At the r2SCAN ΔSCF on r2SCAN+rVV10 geometries level, a surface Zr atom (bonded to 6 O; 1.7 Å below the surface's top heavy atom; one of 3 alike) of hydroxylated monoclinic ZrO₂ (1̄11) facet with 4.5 μ-OH groups per nm² (remark: its lab check passed, but had no case like this; less sure for a transition metal in a compound) shows a core-level Zr 3d5/2 binding-energy shift (relative to the substrate's own line) of -0.22 eV, an initial-state part of the Zr 3d5/2 shift (relative to the substrate's own line) of -0.36 eV and a final-state (screening) part of the Zr 3d5/2 shift (relative to the substrate's own line) of 0.14 eV.